First-principles data

Crystal  Symmetry  System  Functional  Remark  Result
V₂N  P3̄1m  Al_N, the lowest of the inequivalent sites, rich limits set by the pure elements or spontaneous vacancies, ignoring other compounds  RPBE on r²SCAN geometries  not checked against measurements  solution energy of Al under V-rich conditions, relative to bulk Al 3.85 eV; solution energy of Al under N-rich conditions, relative to bulk Al 6.39 eV
W₂N  I4₁/amd  Cuᵢ  r²SCAN  not checked against measurements; the host's order may not be its lowest; the ideal crystal is unstable in this method; it pushes an atom of N off its site  E_sol(Cu) vs. bulk Cu 4.22 eV
NbN  P6̄m2  Hᵢ, most stable site, H next to 3 Nb and 6 N, H taken from H2 gas  PBEsol on rescaled r²SCAN geometries  not checked against measurements  dissolution energy neglecting zero-point vibrations 0.65 eV; ΔE_sol (with r2SCAN ZPE correction) 0.81 eV
Zr  P6₃/mmc  Hᵢ, most stable site, H taken from H2 gas  r²SCAN+rVV10 on rescaled r²SCAN geometries  -  dissolution energy neglecting zero-point vibrations -0.58 eV; ΔE_sol (with r2SCAN ZPE correction) -0.52 eV
an extra La atom in amorphous AlN  -  charge +1, Fermi level at mid-gap, mean over cells' lowest sites  DD-PBE0 on r²SCAN geometries  not checked against measurements; a learned potential made the glass; the glass settled further in some cells  formation energy with μ_La set to the energy of an isolated La atom -4.42 eV
NiSi  Pnma  S at a vacancy trap on the Si sublattice, S next to 6 Ni and 2 Si, including the vacancy's formation, S taken from S2 gas, removed Si referred to the pure element  PBEsol on rescaled r²SCAN geometries  not checked against measurements  dissolution energy neglecting zero-point vibrations 0.31 eV; ΔE_sol (with r2SCAN ZPE correction) 0.34 eV
low-density amorphous SiO₂ network  -  one CO molecule, at one cell's lowest site, centred 3.28 Å from the nearest atom of the undisturbed glass, closest contact C to O 3.23 Å  r²SCAN on r²SCAN+rVV10 geometries  not checked against measurements; the glass is a bond-switching model  solution energy E_sol (gas-phase reference, negative = bound) -0.12 eV
TaSi2  P6222  Ni on Ta's site  r²SCAN  not checked against measurements  E_sol(Ni), μ_Ni = E_bulk(Ni), μ_Ta = E_bulk(Ta) 2.47 eV
TiB₂  P6/mmm  Oᵢ, most stable site, O next to 1 B, O taken from O2 gas  RPBE on rescaled r²SCAN geometries  not checked against measurements  dissolution energy neglecting zero-point vibrations 2.79 eV; ΔE_sol (with r2SCAN ZPE correction) 2.87 eV
hydrogenated amorphous silicon carbonitride (SiCN:H) with 39% H (modelled as Si36N22C28H54)  -  one Xe atom, at one cell's lowest site, centred 2.11 Å from the nearest atom of the undisturbed glass, closest contact Xe to H 2.76 Å  rev-vdW-DF2 on r²SCAN+rVV10 geometries  not checked against measurements; the glass is a bond-switching model  solution energy E_sol (gas-phase reference, negative = bound) 0.27 eV
Hf_i in amorphous Ru₅₀Ta₅₀  -  relaxed from the largest voids, mean over sites  r²SCAN  not checked against measurements; a learned potential made the glass  insertion energy relative to bulk Hf 0.14 eV
extra Ga atom in phosphosilicate glass with one P to eight Si  -  charge +1, Fermi level at mid-gap, mean over cells' lowest sites  r²SCAN  not checked against measurements; the glass is a bond-switching model  insertion energy relative to bulk Ga 0.63 eV; formation energy with μ_Ga set to the energy of an isolated Ga atom -2.21 eV
an extra Cu atom in hydrogenated amorphous silicon nitride (SiN:H) with 20% H  -  charge +2, Fermi level at mid-gap, mean over cells' lowest sites  HSE06 on r²SCAN geometries  not checked against measurements; the glass is a bond-switching model; the glass settled further in some cells; the guest binds to a flaw of the glass in some cells  formation energy with μ_Cu set to the energy of an isolated Cu atom 0.26 eV
Si₃₂P₄O₇₄ supercell representing PSG with Si/P = 8  -  one NO molecule, at one cell's lowest site, centred 2.89 Å from the nearest atom of the undisturbed glass, closest contact N to O 2.70 Å  rev-vdW-DF2 on r²SCAN+rVV10 geometries  not checked against measurements; the glass is a bond-switching model; the search can miss sites where the gas takes an electron or reacts  solution energy E_sol (gas-phase reference, negative = bound) -0.25 eV
BPSG oxide with atomic ratios B/Si = 3/14 and P/Si = 2/14 (simulation cell Si₂₈B₆P₄O₇₅)  -  one N2 molecule, at one cell's lowest site, centred 2.82 Å from the nearest atom of the undisturbed glass, closest contact N to O 2.91 Å  rev-vdW-DF2 on r²SCAN+rVV10 geometries  not checked against measurements; the glass is a bond-switching model  solution energy E_sol (gas-phase reference, negative = bound) -0.16 eV
single Li impurity atom in a borosilicate glass of composition four B to 15 Si  -  charge +1, Fermi level at mid-gap, mean over cells' lowest sites  r²SCAN+rVV10 on r²SCAN geometries  not checked against measurements; the glass is a bond-switching model  insertion energy relative to bulk Li -1.75 eV; formation energy with μ_Li set to the energy of an isolated Li atom -3.37 eV
Al₃Ti  I4/mmm  O at a vacancy trap on the Ti sublattice, O next to 3 Al and 1 Ti, including the vacancy's formation, O taken from H2O with release of H2, removed Ti referred to the pure element  r²SCAN+rVV10 on rescaled r²SCAN geometries  not checked against measurements  dissolution energy neglecting zero-point vibrations 1.85 eV; ΔE_sol (with r2SCAN ZPE correction) 1.62 eV
non-crystalline SiBCN with 8 atom % H (represented by Si₂₈B₂₄N₅₄C₈H₁₀)  -  one H2O molecule, at one cell's lowest site, centred 2.28 Å from the nearest atom of the undisturbed glass, closest contact O to Si 2.20 Å  r²SCAN+rVV10  not checked against measurements; the glass is a bond-switching model; for the intact gas, which may also react with the glass  solution energy E_sol (gas-phase reference, negative = bound) -0.93 eV; zero-point energy (ZPE) contribution to the energy of solution 0.10 eV
Cu  Fm-3m  interstitial Cl, most stable site, Cl next to 6 Cu, Cl taken from Cl2 gas  r²SCAN  not checked against measurements; the small cell strains the interstitial, raising its energy  dissolution energy neglecting zero-point vibrations 4.06 eV; zero-point-corrected energy of solution ΔE_sol 4.09 eV
amorphous silicon oxycarbide with 9% C and no H (modelled as Si42C10O64)  -  one CO2 molecule, at one cell's lowest site, centred 2.91 Å from the nearest atom of the undisturbed glass, closest contact C to O 2.93 Å  rev-vdW-DF2 on r²SCAN+rVV10 geometries  not checked against measurements; the glass is a bond-switching model; for the intact gas, which may also react with the glass  solution energy E_sol (gas-phase reference, negative = bound) -0.47 eV
interstitial Cu atom in organosilicate glass (SiCOH) with one methyl per three Si atoms  -  charge +1, Fermi level at mid-gap, mean over cells' lowest sites  r²SCAN+rVV10 on r²SCAN geometries  not checked against measurements; the glass is a bond-switching model  insertion energy relative to bulk Cu 2.18 eV; formation energy with μ_Cu set to the energy of an isolated Cu atom -1.96 eV
Al₃Ru₂  I4/mmm  Cl at a vacancy trap on the Al sublattice, the lowest of the inequivalent Al sites, Cl next to 4 Ru and 5 Al, including the vacancy's formation, Cl taken from HCl with release of H2, removed Al referred to the pure element  r²SCAN  not checked against measurements  dissolution energy neglecting zero-point vibrations 3.92 eV; zero-point-corrected energy of solution ΔE_sol 3.93 eV
interstitial Mo atom in a-SiC:H with 42% H  -  charge +1, Fermi level at mid-gap, mean over cells' lowest sites  r²SCAN  not checked against measurements; the glass is a bond-switching model  insertion energy relative to bulk Mo 3.34 eV; formation energy with μ_Mo set to the energy of an isolated Mo atom -2.27 eV
Ru_i in amorphous Hf₂Si₂O₅N₂  -  charge -1, Fermi level at mid-gap, mean over cells' lowest sites  PBEsol on r²SCAN geometries  not checked against measurements; a learned potential made the glass  insertion energy relative to bulk Ru 3.48 eV; formation energy with μ_Ru set to the energy of an isolated Ru atom -4.29 eV
an extra Tl atom in hydrogenated amorphous silicon nitride (SiN:H) with 20% H  -  charge +3, Fermi level at mid-gap, mean over cells' lowest sites  r²SCAN+rVV10 on r²SCAN geometries  not checked against measurements; the glass is a bond-switching model; the guest binds to a flaw of the glass in some cells  insertion energy relative to bulk Tl 4.16 eV; formation energy with μ_Tl set to the energy of an isolated Tl atom 1.81 eV
organosilicate glass (SiCOH) with one methyl group to each Si (modelled as Si22C22O33H66)  -  one Ar atom, at one cell's lowest site, centred 2.39 Å from the nearest atom of the undisturbed glass, closest contact Ar to H 2.73 Å  PBE0-D3(BJ) on r²SCAN+rVV10 geometries  not checked against measurements; the glass is a bond-switching model  solution energy E_sol (gas-phase reference, negative = bound) -0.14 eV
TiC  Fm-3m  Au on C's site, rich limits set by the pure elements or spontaneous vacancies, ignoring other compounds  PBEsol on r²SCAN geometries  not checked against measurements  solution energy of Au under Ti-rich conditions, relative to bulk Au 4.19 eV; solution energy of Au under C-rich conditions, relative to bulk Au 4.86 eV
Ni2Al3  P-3m1  interstitial H, most stable site, H next to 1 Ni and 1 Al, H taken from H2 gas  r²SCAN  not checked against measurements  dissolution energy neglecting zero-point vibrations 0.37 eV; zero-point-corrected energy of solution ΔE_sol 0.43 eV
an extra Mg atom in fluorosilicate glass (SiOF) with 7% F  -  charge +2, Fermi level at mid-gap, mean over cells' lowest sites  HSE06 on r²SCAN geometries  not checked against measurements; the glass is a bond-switching model  formation energy with μ_Mg set to the energy of an isolated Mg atom -2.00 eV
W  Im-3m  Ti on W's site  PBEsol on r²SCAN geometries  not checked against measurements  E_sol(Ti) vs. bulk Ti -0.87 eV
Na_i in amorphous TiO₂  -  charge +1, Fermi level at mid-gap, mean over cells' lowest sites  r²SCAN  not checked against measurements; a learned potential made the glass  insertion energy relative to bulk Na -3.38 eV; formation energy with μ_Na set to the energy of an isolated Na atom -4.46 eV
Ta₂N  P3̄1m  Agᵢ  r²SCAN  not checked against measurements  E_sol(Ag) vs. bulk Ag 7.93 eV